formula; theory; remark; adsorption energy vs. the gas-phase atom in the incorporated or restructured geometry [eV]
single Sb_ad on Si(111) with all top-layer Si atoms singly F-terminated; r²SCAN+rVV10; "not checked against measurements; an idealized termination; one such structure, met by chance"; -0.87
isolated Zr adatom on Al(111) at an A step (square microfacet); r²SCAN+rVV10; "this method missed its lab check on metal adatoms; one such structure, met by chance"; -6.414
isolated Nb atom on a single MoTe2 layer; r²SCAN+rVV10; "this method missed its lab check on metal adatoms; one such structure, met by chance"; -4.152
one cobalt adatom on a 1×1 commensurate platinum overlayer two atomic layers thick on Ru(0001); r²SCAN+rVV10; "this method missed its lab check on metal adatoms; probably depends on the cell's size; the added element's arrangement is assumed; one such structure, met by chance"; -4.906